{"formula": "tetragonal Al6CuIrTi", "sg": "P4mm", "xc": "LDA", "remark": "doubtful: it includes the strain energy of another functional's geometry", "formation energy [eV/atom]": -0.23}